Formula; Symmetry; System; Functional; Strain energy per atom [meV/atom]; Mean in-plane stress σ_∥ (positive = tensile) [GPa]
AlAs3Ga2; #156; (0001) biaxial strain, ε = -0.75%; GFN1-xTB (tight binding); 0.954; -0.913
Al3GaIn2N4P2; #1; (001) biaxial strain, ε = +1.2%; PET-OMat-S+D3(BJ) (machine-learned potential); 2.947; 2.724